First-principles data

r2SCAN meta-GGA gives the (100) surface of Pb2O3 (P21/c) an IP of 5.66 eV. r2SCAN meta-GGA predicts that the (010) facet of O5 Pa1 Sb1 (C2/c, no. 15) has an IP of 7.17 eV. r2SCAN meta-GGA gives the (011) facet of Li2 O2 Pt1 (Immm, no. 71) an IP of 3.65 eV. r2SCAN meta-GGA predicts that the (311) facet of Ba2 O6 Sb1 Tl1 (Fm-3m, no. 225) has an IP of 5.64 eV.